r2SCAN molecular dynamics gives the O PKA in HfO₂ (monoclinic baddeleyite structure, axes a < b < c, β = 99°, bonded to 3 Hf, 192-atom cell at 0 K, kicked along [0.79 -1 0.68], 33° from pointing at a bonded neighbour, on a line that passes 1.0 Å from the O atom 2.6 Å ahead, one trajectory after a recoil of 29.7 eV) a time of the highest potential energy of 46.0 fs, a distance of the struck atom from its site (at the highest potential energy) of 4.11 Å, a closest Hf-Hf approach in the cell of 3.00 Å, a closest Hf-O approach in the cell of 1.38 Å and a closest O-O approach in the cell of 1.54 Å.